DFT results

Hf₂O₆Ti (Pbcn), temperature: 300
functional: Boltzmann equation in the hybrid HSE06
HSE06 lattice thermal conductivity κ_lat at 300 K, averaged over x, y and z: 4.27 W/m-K
phonon thermal conductivity κph in the direction where it is lowest, from the Boltzmann equation with HSE06 at 300 K: 3.01 W/m-K
max/min LTC anisotropy at 300 K (DFT-HSE06 + BTE): 1.66
mean relative phonon linewidth at 300 K (HSE06): 2.1 %
coherence (tunnelling) conductivity normalised to total κL at 300 K (HSE06 + BTE): 14.42 %

GaLiMo₂O₈W (Cmc2₁)
functional: Meep, on r²SCAN with the gap of HSE06
metalens zone efficiency at 633 nm: 62 %

HfRhBi (F-43m)
functional: r²SCAN+rVV10
modulus of rigidity: 58 GPa
Young's modulus: 154 GPa

La2NiO4 (P42/ncm)
functional: Boltzmann equation in r²SCAN+U
wave-like tunneling fraction of the lattice thermal conductivity at 300 K from the Boltzmann transport equation with r2SCAN+U: 25.00 %
r2SCAN+U average phonon linewidth-to-frequency ratio at 300 K: 5.0 %

ThZr6Ni7In3PbBi3 (R3), temperature: 900, bands: hse06, doping: 19
functional: Boltzmann transport in two models of scattering (r²SCAN's bands fitted to HSE06's, with spin-orbit coupling)
two-signed Seebeck coefficient at 900 K: -149 μV K⁻¹

wurtzite GaN (P63mc)
functional: perturbation theory (r²SCAN)
ε∞ (AMSET input): 5.4

NiO₄Pd₃ (Pmna)
functional: r²SCAN+U
calculated Eg (direct): 0.34 eV

Ge₂MgO₅ (Pmma)
functional: HSE06 hybrid DFT
calculated energy gap: 4.74 eV

HMg₂Pt (I4/mcm)
functional: r2SCAN meta-GGA
ρ: 7.15 g/cc
decomposition energy (negative if stable): 68 meV per atom
atomization energy per atom: 3.40 eV/atom
electronic DOS g(EF): 0.23 per eV per atom

BeN₂Si (Pmc2₁)
functional: r²SCAN+rVV10
formation energy from the elements: -1.45 eV/atom

ordered PtSe₀.₂₅S₀.₇₅ (P2)
functional: r2SCAN meta-GGA
formation energy from the elements: -0.46 eV/atom

GaN₂Ti₄ (Cmcm)
functional: anisotropic Eliashberg theory in r²SCAN
anisotropic Migdal–Eliashberg critical temperature Tc calculated with r²SCAN: 0.0 K

Al₃W₅ (P4/mmm)
functional: r2SCAN meta-GGA
net magnetization: 0.00 μB per atom

Au₂Cd₂Cs(114) surface (I4/mmm)
functional: r²SCAN+rVV10
work function φ: 2.87 eV

Ag2HgO2 (P21/c)
functional: HSE06 hybrid DFT
calculated Eg (direct): 1.90 eV

delafossite CuScO2 (R-3m), temperature: 300
functional: r²SCAN+U
κL along c at 300 K (r2SCAN+U, phonon BTE): 32.49 W/m-K